{"compound": "rhombohedral perovskite BiAlO₃", "system": "Ti substituting for Al (Ti_Al), substitution level 1/8", "method": "DFT (PBEsol)", "remark": "doubtful: the moment doesn't fit the electron count, so bands are partly filled on this k-mesh", "net spin magnetic moment per cell [μB]": 0.775, "maximum local spin moment [μB]": 0.452}
{"compound": "indium monoselenide", "space_group": "R3m", "system": "sheet, 1 monolayer", "method": "HSE06@PBE", "IP [eV]": 6.46}